## trigonal Rb3Be2PaO6 in P-3m1
HSE06 results
calculated energy gap: 4.25 eV

## Na3PaU2N6 in C2/m
HSE06 results
calculated energy gap: 3.00 eV

## C15H6BrNO3 in P-1
HSE06 results
calculated energy gap: 2.23 eV

## trigonal CsK3Zn2H8 in P-3m1
HSE06 results
calculated energy gap: 3.81 eV

## monoclinic HgNbI6 in C2/m
r2SCAN+rVV10 results
calculated energy gap: 0.87 eV

## beta-CrAsO4
GW (G0W0 from r2SCAN) results
calculated energy gap: 3.65 eV

## cubic LuMgAu2 in Fm-3m
r2SCAN results
calculated energy gap: 0.00 eV

## tetragonal Ba2AuIn12 in P4/nbm
r2SCAN results
calculated energy gap: 0.00 eV